compound & case & functional & remark & adsorption energy (negative if bound) [eV] \\
\hline
SiH2(NHtBu)2 adsorbed on dried amorphous SiO2, with strained, exposed Si and 1.4 free OH per nm² & non-dissociative adsorption, θ = 0.69 nm⁻² & ωB97M-V//r2SCAN+rVV10 & the same calculation in r2SCAN+rVV10 missed its lab check; one small patch, and a learned potential made the glass; the surface is metastable, as it has a lower form & -1.98 \\